Computed values

FePTe (space group P21/c) was studied in r²SCAN+rVV10, where its formation energy equals -0.3 eV/atom.